Computed values

Formula & System & Functional & Remark & Shift of the vacuum level by the adsorbate (relative to the adsorbate-free surface) [eV] \\
\hline
OH-terminated α-cristobalite SiO2(101) bearing 4.9 single Si–OH groups per square nanometer & adsorbed product of the step O-AlMe2* + H → O-AlMe* + CH4 (earlier: AlMe3 monomer binds at O-H and loses Me as CH4), coverage 0.61 per nm² & r2SCAN on r2SCAN+rVV10 geometries & the product may have lower forms & 0.02 \\